Computed values

CaHAsO4·H2O in Pbcn, v_{H} defect, Wyckoff position 8d at (0.19, 0.24, 0.31)
functional: r2SCAN+rVV10 with HSE06 band edges
donor level (+1/0) above E_v: 1.60 eV
donor level (+1/0) below E_c: 4.67 eV
acceptor level (0/-1) above E_v: 2.07 eV
acceptor level (0/-1) below E_c: 4.21 eV

CaMgGe2O6 in C2/c, Li_{Mg} defect
functional: DD-RSH-CAM
triple donor level (+3/+2) above E_v: 1.45 eV
triple donor level (+3/+2) below E_c: 5.71 eV
acceptor level (0/-1) above E_v: 2.57 eV
acceptor level (0/-1) below E_c: 4.59 eV

LiBeN in P2_1/c, H_{i} defect
functional: r2SCAN with HSE06 band edges
transition level (+1/-1) above E_v: 2.37 eV
transition level (+1/-1) below E_c: 1.53 eV

monoclinic Ga2O3, (Li_{Ga} + Al_{Ga}) complex
functional: DFT-r2SCAN
donor level (+1/0) above E_v: 0.27 eV
acceptor level (0/-1) above E_v: 0.62 eV
double acceptor level (-1/-2) above E_v: 0.83 eV

monoclinic HfO2, S_{O} defect
functional: PBE0
transition level (+4/+2) above E_v: 1.84 eV
transition level (+2/0) above E_v: 2.41 eV
acceptor level (0/-1) above E_v: 5.98 eV

double perovskite Sr2YTaO6, Ti_{Ta} defect
functional: DFT-HSE06
transition level (+1/-1) above E_v: 1.22 eV
transition level (+1/-1) below E_c: 4.26 eV
double acceptor level (-1/-2) above E_v: 5.06 eV
double acceptor level (-1/-2) below E_c: 0.41 eV

hexagonal CsCdBr3, In_{Cd} defect
functional: r2SCAN+rVV10 with HSE06 band edges
remark: further charges may be stable
transition level (+1/-1) above E_v: 2.69 eV
transition level (+1/-1) below E_c: 1.43 eV

CsLiHgTe2 in I-4m2, Cs vacancy
functional: r2SCAN+rVV10 with HSE06 band edges
acceptor level (0/-1) above E_v: 0.04 eV
acceptor level (0/-1) below E_c: 1.46 eV

Cd2SeS in P3m1, Nd_{Cd} defect, Wyckoff position 1a (0, 0, 0)
functional: r2SCAN+rVV10 with HSE06 band edges
remark: 4f levels left out
donor level (+1/0) above E_v: 1.71 eV
donor level (+1/0) below E_c: 0.02 eV

Al4GeO8 in C2/m, Cl on O's site, site 4i at 0.44 0 0.08
functional: DFT-HSE06
remark: further charges may be stable
transition level (+1/-1) above E_v: 4.92 eV
transition level (+1/-1) below E_c: 1.03 eV

Zn4P6ON12 in I-43m, Al on Zn's site
functional: DFT-HSE06
donor level (+1/0) above E_v: 3.77 eV
donor level (+1/0) below E_c: 0.86 eV
acceptor level (0/-1) above E_v: 3.86 eV
acceptor level (0/-1) below E_c: 0.78 eV

Sn(IO3)4 in P-1, interstitial O
functional: r2SCAN+rVV10 with HSE06 band edges
donor level (+1/0) above E_v: 1.73 eV
donor level (+1/0) below E_c: 2.47 eV
transition level (0/-2) above E_v: 2.20 eV
transition level (0/-2) below E_c: 2.01 eV

Ba2GeO4 in P21/c, Ba vacancy, site 4e at 0.32 0.66 0.58
functional: r2SCAN with HSE06 band edges
double acceptor level (-1/-2) above E_v: 1.62 eV
double acceptor level (-1/-2) below E_c: 4.21 eV

Zn2TeSe in Cm, F_{Se} defect, Wyckoff position 2a (0.18, 0, 0.05)
functional: r2SCAN+rVV10 with HSE06 band edges
transition level (+1/-1) above E_v: 1.30 eV
transition level (+1/-1) below E_c: 0.80 eV

xenotime YPO4 in I41/amd, Ni on Y's site
functional: r2SCAN with HSE06 band edges
donor level (+1/0) above E_v: 0.53 eV
donor level (+1/0) below E_c: 7.29 eV
acceptor level (0/-1) above E_v: 1.21 eV
acceptor level (0/-1) below E_c: 6.61 eV
double acceptor level (-1/-2) above E_v: 5.54 eV
double acceptor level (-1/-2) below E_c: 2.28 eV

Ba3As14 in P2_1/c, Se_{As} defect, reduced coordinates (0.39, 0.56, 0.82), position 4e
functional: DFT-HSE06
donor level (+1/0) above E_v: 1.15 eV
donor level (+1/0) below E_c: 0.61 eV
acceptor level (0/-1) above E_v: 1.39 eV
acceptor level (0/-1) below E_c: 0.37 eV

hexagonal beta-CuSCN, O_{N} defect
functional: DFT-HSE06
donor level (+1/0) above E_v: 0.76 eV
donor level (+1/0) below E_c: 2.44 eV
acceptor level (0/-1) above E_v: 1.65 eV
acceptor level (0/-1) below E_c: 1.54 eV

rhombohedral GeTe, Sb_{Te} defect
functional: DFT-HSE06
acceptor level (0/-1) above E_v: 0.00 eV
acceptor level (0/-1) below E_c: 0.73 eV

Ca2Zr3O8 in C2/m, Li_{Ca} defect
functional: r2SCAN with HSE06 band edges
remark: further charges may be stable
acceptor level (0/-1) above E_v: 1.21 eV
acceptor level (0/-1) below E_c: 4.18 eV

BaZr(BO3)2 in R-3, Si_{B} defect
functional: r2SCAN with HSE06 band edges
donor level (+1/0) above E_v: 3.60 eV
donor level (+1/0) below E_c: 2.46 eV
acceptor level (0/-1) above E_v: 4.04 eV
acceptor level (0/-1) below E_c: 2.01 eV

LiTlS in P4/nmm, Mg_{Li} defect
functional: DD-RSH-CAM
donor level (+1/0) above E_v: 1.73 eV
donor level (+1/0) below E_c: 0.00 eV

HfZrO4 in Pc, (Y_{Hf} + Ti_{Hf}) complex, ordered alloy phase
functional: DFT-HSE06
acceptor level (0/-1) above E_v: 0.73 eV
acceptor level (0/-1) below E_c: 4.86 eV
double acceptor level (-1/-2) above E_v: 3.95 eV
double acceptor level (-1/-2) below E_c: 1.63 eV
triple acceptor level (-2/-3) above E_v: 5.26 eV
triple acceptor level (-2/-3) below E_c: 0.32 eV

RbHfF5 in Cmce, H_{i} defect
functional: r2SCAN with HSE06 band edges
transition level (+1/-1) above E_v: 6.27 eV
transition level (+1/-1) below E_c: 2.84 eV

Cd3BeS4 in I-42m, In_{Cd} defect, 4d position, fractional coordinates 0, 0.5, 0.25
functional: DD-RSH-CAM
remark: further charges may be stable
donor level (+1/0) above E_v: 3.21 eV
donor level (+1/0) below E_c: 0.04 eV

wurtzite GaN in P63mc, C on Ga's site next to Ge on Ga's site
functional: DFT-r2SCAN
double donor level (+2/+1) above E_v: 1.95 eV

Mg2ZnS3 in Cc, H_{i} defect
functional: DFT-HSE06
transition level (+1/-1) above E_v: 2.37 eV
transition level (+1/-1) below E_c: 1.73 eV

Sr3GaN3 in P6_3/m, Li_{Sr} defect
functional: DFT-HSE06
acceptor level (0/-1) above E_v: 0.46 eV
acceptor level (0/-1) below E_c: 0.96 eV

Ba2TiO4 in P2_1/c, O_{i} defect
functional: DFT-HSE06
double donor level (+2/+1) above E_v: 0.56 eV
double donor level (+2/+1) below E_c: 5.20 eV
donor level (+1/0) above E_v: 0.67 eV
donor level (+1/0) below E_c: 5.10 eV
transition level (0/-2) above E_v: 2.62 eV
transition level (0/-2) below E_c: 3.15 eV

Cu2Ga2TeS3 in C2, substitutional vanadium impurity at the Cu site
functional: r2SCAN with HSE06 band edges
double donor level (+2/+1) above E_v: 0.27 eV
double donor level (+2/+1) below E_c: 1.50 eV
transition level (+1/-1) above E_v: 1.44 eV
transition level (+1/-1) below E_c: 0.33 eV

BaSbO(BO3) in Pnma, F on O's site, site 4c at 0.41 0.25 0.58
functional: r2SCAN with HSE06 band edges
transition level (+1/-1) above E_v: 3.14 eV
transition level (+1/-1) below E_c: 1.70 eV

BaGe2O5 in Cmce, Co_{Ge} defect, frac. coords [0, 0.17, 0.82], Wyckoff symbol 8f
functional: r2SCAN with HSE06 band edges
donor level (+1/0) above E_v: 1.12 eV
donor level (+1/0) below E_c: 2.79 eV
acceptor level (0/-1) above E_v: 2.04 eV
acceptor level (0/-1) below E_c: 1.87 eV
double acceptor level (-1/-2) above E_v: 3.81 eV
double acceptor level (-1/-2) below E_c: 0.10 eV

post-perovskite MgGeO3 in Cmcm, Al_{Ge} defect
functional: DFT-HSE06
remark: further charges may be stable
donor level (+1/0) above E_v: 0.29 eV
donor level (+1/0) below E_c: 4.44 eV
acceptor level (0/-1) above E_v: 0.89 eV
acceptor level (0/-1) below E_c: 3.84 eV